CoNi3Si4 (Pmc21, No. 26), (110) facet, 8.5 Å thick by PBEsol -> surface energy per unit area 2.3 J/m²
Rh3Pt (I4/mmm, No. 139), (100) facet, 3.8 Å thick by PET-MAD-S 1.6 (machine-learned potential) -> surface energy per unit area 2.6 J/m²
Ta2WMn (P4/mmm), (110) surface, 8.8 Å film by MACE-MPA-0 (machine-learned potential) -> surface energy per unit area 2.7 J/m²
Ca6Zn5Sn (Immm), (001) surface, 7.7 Å film by PBEsol -> surface energy per unit area 0.8 J/m²
MgNiIn (Pnma), (010) surface, 10.7 Å film by SevenNet-l3i5 (machine-learned potential) -> surface energy per unit area 0.7 J/m²
L12 TiAl3 (Pm-3m, No. 221), (111) facet, 4.6 Å thick by r2SCAN -> surface energy per unit area 1.4 J/m²
Ti2Co3Si (P63/mmc), (10-10) surface, 4.1 Å film by r2SCAN+rVV10 (remark: doubtful: it includes the strain energy of another functional's geometry) -> surface energy per unit area 3.1 J/m²
Ti3In (Pm-3m, No. 221), (111) facet, 4.7 Å thick by r2SCAN -> surface energy per unit area 1.7 J/m²
Ca5Ag (C2/m, No. 12), (100) facet, 12.1 Å thick by r2SCAN -> surface energy per unit area 0.5 J/m²
Ti3Ga (Pm-3m, No. 221), (111) facet, 9.2 Å thick by PBEsol -> surface energy per unit area 2.1 J/m²
Mg2Cu3P (P63/mmc, No. 194), (10-10) facet, 12.9 Å thick by HSE06 (remark: doubtful: it includes the strain energy of another functional's geometry) -> surface energy per unit area 1.0 J/m²
Pd6ZnSi (I4/mmm), (100) surface, 4.0 Å film by r2SCAN -> surface energy per unit area 1.4 J/m²
Sr2In2O5 (C2/m, No. 12), (100) facet, 4.8 Å thick by mBEEF (remark: doubtful: it includes the strain energy of another functional's geometry) -> surface energy per unit area 0.5 J/m²
InGa3Al2N6 (C2), (100) surface, 4.8 Å film by HSE06 -> surface energy per unit area 2.1 J/m²
MnCo4Al5 (P4/mmm, No. 123), (110) facet, 4.0 Å thick by PBEsol -> surface energy per unit area 2.4 J/m²
Au2Zn2In (I4/mmm, No. 139), (100) facet, 9.2 Å thick by optB88-vdW (remark: doubtful: it includes the strain energy of another functional's geometry) -> surface energy per unit area 0.9 J/m²
ZrTi2Nb6 (C2/m, No. 12), (001) facet, 14.0 Å thick by HSE06 (remark: doubtful: it includes the strain energy of another functional's geometry) -> surface energy per unit area 2.2 J/m²
CoNiCuAl2 (P3m1, No. 156), (11-20) facet, 7.8 Å thick by r2SCAN -> surface energy per unit area 1.8 J/m²
Mn2Ag2AsS6 (C2/m, No. 12), (110) facet, 10.1 Å thick by LDA (remark: not the ground state; doubtful: it includes the strain energy of another functional's geometry) -> surface energy per unit area 0.5 J/m²
Pt2Pd7 (P-31m, No. 162), (11-20) facet, 7.1 Å thick by HSE06 (remark: doubtful: it includes the strain energy of another functional's geometry) -> surface energy per unit area 1.6 J/m²
Sc2TiZn6 (P6/mmm, No. 191), (10-10) facet, 12.8 Å thick by HSE06 (remark: doubtful: it includes the strain energy of another functional's geometry) -> surface energy per unit area 1.5 J/m²
InAl5As6 (C2, No. 5), (100) facet, 6.1 Å thick by PET-OMAD-S (machine-learned potential) -> surface energy per unit area 0.8 J/m²
Mo2RhNi (I4/mmm), (100) surface, 7.5 Å film by rMS-RPBEl (remark: doubtful: it includes the strain energy of another functional's geometry) -> surface energy per unit area 2.8 J/m²
LaRu2GeN (Cmcm, No. 63), (100) facet, 5.9 Å thick by r2SCAN+SOC (remark: doubtful: it includes the strain energy of another functional's geometry) -> surface energy per unit area 1.8 J/m²
TiNbV (P4/nmm, No. 129), (110) facet, 6.7 Å thick by PBEsol -> surface energy per unit area 2.2 J/m²
YAlN2 (Pna21, No. 33), (010) facet, 3.5 Å thick by optB88-vdW (remark: doubtful: it includes the strain energy of another functional's geometry) -> surface energy per unit area 1.5 J/m²
W7Co6 (R-3m, No. 166), (10-11) facet, 4.1 Å thick by EAM (force field) -> surface energy per unit area 2.6 J/m²
Sr3Al2Ge2 (Immm, No. 71), (010) facet, 4.8 Å thick by HSE06 (remark: doubtful: it includes the strain energy of another functional's geometry) -> surface energy per unit area 0.8 J/m²
Cs4TeHI (I4mm, No. 107), (100) facet, 14.1 Å thick by PET-OMat-S (machine-learned potential) -> surface energy per unit area 0.1 J/m²
marcasite-type NiSe2 (Pnnm), (001) surface, 7.3 Å film by PET-OMat-S (machine-learned potential) -> surface energy per unit area 0.4 J/m²
Cs2KI3 (P-3m1, No. 164), (11-20) facet, 5.2 Å thick by r2SCAN+SOC (remark: doubtful: it includes the strain energy of another functional's geometry) -> surface energy per unit area 0.1 J/m²
ScBiO3 (P21/c, No. 14), (001) facet, 11.3 Å thick by r2SCAN -> surface energy per unit area 0.5 J/m²